With HSE06, we obtain for the (11-20) surface of AuCrTe2 in R-3m (7.9 Å film) (remark: doubtful) a theoretical band gap of 0.27 eV.

With r2SCAN+SOC, we obtain for the (100) face of orthorhombic HgZnSeTe in Pmn2<sub>1</sub>, #31 (6.4 Å slab) a theoretical band gap of 1.50 eV.

With HSE06, we obtain for the point defect Rb<sub>Cs</sub> in tetragonal CsF<sub>2</sub> in I4/mmm, #139 (site fraction 1/18) a lattice constant a of 4.188 Å, a lattice constant c of 17.45 Å, a mean distance from the doped site to its 9 nearest neighbours of 3.189 Å and a change in volume per atom of -0.589 %.

With r2SCANh, we obtain for the neutral point defect V<sub>Sr</sub> in orthorhombic SrPb<sub>3</sub>Te<sub>4</sub> in Cmmm, #65 (simulation box of 32 atoms) (remark: doubtful) a net spin moment of the cell of 0.250 μB and a largest spin moment on one atom of 0.097 μB.